Calculated properties

Within r2SCAN, orthorhombic cobalt beryllium silicide Co₆Be₅Si in Cmmm, No. 65 is found to have a formation energy of -0.3 eV/atom.
Within r2SCAN, Pd6Pt2Sb in Immm is found to have a formation energy of -0.1 eV/atom.
monoclinic hafnium nitride Hf₅N₂ in C2/c, No. 15 was studied in r2SCAN, where its formation energy equals -1.2 eV/atom.
monoclinic C₁₄H₁₀N₆O₄Zn in Cc, No. 9 was studied in r²SCAN+rVV10, where its formation energy equals -0.2 eV/atom.
Within r2SCAN, T2-MgAl₂C₂ is found to have a formation energy of -0.2 eV/atom.
PtB in P-3m1 was studied in r2SCAN, where its formation energy equals -0.2 eV/atom.
Within r2SCAN, tetragonal calcium magnesium silicide CaMg₄Si₂ in P4₂/mnm, No. 136 is found to have a formation energy of -0.2 eV/atom.
Within r2SCAN, orthorhombic Cu₁₄AuAl intermetallic in Amm2, No. 38 is found to have a formation energy of 0.0 eV/atom.
triclinic chromium vanadium oxide CrVO₃ in P1, No. 1 was studied in r²SCAN+U, where its formation energy equals -2.4 eV/atom.
Within r²SCAN+U+rVV10, trigonal cesium sodium chromium iodide Cs₂NaCrI₆ in P-3m1, No. 164 is found to have a formation energy of -1.2 eV/atom.
Within r2SCAN, rhombohedral Ca₄InSn₂ intermetallic in R-3m, No. 166 is found to have a formation energy of -0.6 eV/atom.
Within r²SCAN+rVV10, K2AlBr5 in I4mm is found to have a formation energy of -1.6 eV/atom.